Computed values

Calculations on a Cr interstitial neighboring Zn on a lattice site in diamond cubic Si [Fd-3m] (charge 0, spin 2, about Cs symmetry, nucleus: Si with 4 Si at 2.33 to 2.42 Å and 1 Cr at 2.54 Å, 2.54 Å from the atom with the most spin, mean of 2 alike) with r²SCAN on HSE06 geometries (remark: the isotropic part lacks core polarization) yield an A_iso(²⁹Si) of 7.20 MHz and a ²⁹Si anisotropic hyperfine parameter b (with A∥ = a + 2b) of 1.11 MHz. With r²SCAN on HSE06 geometries, we obtain for a Pt interstitial in 4H-SiC (4H polytype, charge -1, spin 1/2, about C1 symmetry, nucleus: Si with 4 C at 1.84 to 1.89 Å, 2.98 Å from the atom with the most spin) (remark: rough, as it's sensitive to the k-mesh; the isotropic part lacks core polarization) an A_iso(²⁹Si) of -21.3 MHz and a ²⁹Si anisotropic hyperfine parameter b (with A∥ = a + 2b) of -1.69 MHz. With HSE06, we obtain for an O-site vacancy neighboring Si replacing Y in bixbyite Y2O3 (charge +2, spin 1/2, on the Y site with 6 O at a mean 2.28 Å, about C1 symmetry, nucleus: Si with 4 O at 1.68 to 1.69 Å, part of the defect, 3.74 Å from the atom with the most spin) (remark: the isotropic part lacks core polarization) an A_iso(²⁹Si) of 3.12 MHz and a ²⁹Si anisotropic hyperfine parameter b (with A∥ = a + 2b) of -0.30 MHz. Calculations on Hf replacing Si neighboring Ge replacing Si in alpha-quartz SiO2 [P3_221] (charge -1, spin 1/2, about C1 symmetry, nucleus: Si with 4 O at 1.59 to 1.63 Å, 3.08 Å from the atom with the most spin) with r²SCAN on HSE06 geometries (remark: a lower, rearranged state exists; the isotropic part lacks core polarization) yield an A_iso(²⁹Si) of -10.4 MHz and a ²⁹Si anisotropic hyperfine parameter b (with A∥ = a + 2b) of -0.79 MHz. Calculations on a Si-on-N antisite defect neighboring C replacing N in beta-Si3N4 (charge +1, spin 1/2, on the N site with 3 Si at a mean 1.73 Å and the N site with 3 Si at a mean 1.73 Å, about C1 symmetry, nucleus: Si with 3 N at 1.70 to 1.72 Å and 1 Si at 2.21 Å, 2.21 Å from the atom with the most spin) with PBEsol on HSE06 geometries (remark: this charge is never the stable one; the isotropic part lacks core polarization) yield an A_iso(²⁹Si) of -24.5 MHz and a ²⁹Si anisotropic hyperfine parameter b (with A∥ = a + 2b) of -4.50 MHz. Calculations on a vanadium interstitial in zincblende Si0.5Ge0.5 [F-43m] (an ordered alloy, charge 0, spin 1/2, about C3v symmetry, nucleus: Si with 4 Ge at 2.39 to 2.40 Å, 4.6 Å from the atom with the most spin, mean of 6 alike) with HSE06 (remark: the ground state is unsure; the isotropic part lacks core polarization) yield an A_iso(²⁹Si) of 14.6 MHz and a ²⁹Si anisotropic hyperfine parameter b (with A∥ = a + 2b) of 0.35 MHz. Calculations on vanadium replacing Si in sinoite (Si2N2O) (charge -2, spin 3/2, about C1 symmetry, nucleus: Si with 1 O at 1.63 Å and 3 N at 1.63 to 1.75 Å, 3.06 Å from the atom with the most spin) with PBEsol on HSE06 geometries (remark: the isotropic part lacks core polarization) yield an A_iso(²⁹Si) of -13.4 MHz and a ²⁹Si anisotropic hyperfine parameter b (with A∥ = a + 2b) of 0.54 MHz.